Computed values

Within DD-PBE0 on HSE06 geometries, a zinc vacancy defect in InGaZnO4 in P2/m (Ga and Zn ordered in rows, charge -1, spin 1/2, about Cs symmetry, nucleus: O with 1 Zn at 2.02 Å and 3 In at 2.15 to 2.19 Å, 2.71 Å from the atom with the most spin) (remark: this charge is never the stable one) is found to have an a_iso(¹⁷O) of -3.87 MHz, an axial component of the ¹⁷O hyperfine tensor, (A∥ − A_iso)/2 of -10.8 MHz and a ∫(ρ↑ − ρ↓) dV over the atom's Voronoi cell of 0.058 electrons.
Within rev-vdW-DF2, an adlayer of Me-amd on Si-terminated CoSi2(111) (1.12 nm² cell, Me-amd: N,N'-dimethylacetamidinate) (remark: the surface itself rearranges; a forced packing, past saturation; the thin slab's top layer has slid) is found to have a work function Φ at 4.5 nm⁻² of 1.98 eV, a mean net charge per adsorbate from Bader analysis, coverage 4.5 per nm² of -0.91 e, a work function Φ at 5.4 nm⁻² of 2.76 eV and a mean net charge per adsorbate from Bader analysis, coverage 5.4 per nm² of -0.85 e.
Within rev-vdW-DF2, substitutional Br at a site 4.6 Å below the W(100) surface (remark: run without spin, though it may be magnetic) is found to have a vertical offset of Br above the highest atoms of the clean substrate of -4.41 Å, a displacement Δr of Br from its nominal lattice site of 0.24 Å, a distance between Br and the closest W atom of 2.58 Å, a Bader net atomic charge Q(Br) of -0.56 e and a maximum host-atom displacement of 0.10 Å.
Within transition-state theory on rev-vdW-DF2//r2SCAN+rVV10, the reaction Ru(tmm)(CO)3 → C7H5O3Ru* + H* (by C-H scission; Ru(tmm)(CO)3 = tricarbonyl(trimethylenemethane)ruthenium) at a full inhibitor layer of pivalic acid (bound by tBuCOOH → C5H9O2* + ½ H2; 3.8 per nm²), less one molecule per cell, on Ru(0001) (clean surface) (1.57 nm² cell, gas at 10 Pa) (remark: not checked against measurements; assumes that the H is carried off; from a constrained structure, not a true saddle; the inhibitors move aside, over an unknown barrier; the top may be a constrained point on the way into the layer; with estimated vibrations) is found to have a common logarithm of the net per-site reaction rate in s⁻¹ at 150 °C, competition from other reactions ignored of -5.1, a common logarithm of the net per-site reaction rate in s⁻¹ at 250 °C, competition from other reactions ignored of -4.4 and a common logarithm of the net per-site reaction rate in s⁻¹ at 350 °C, competition from other reactions ignored of -3.9.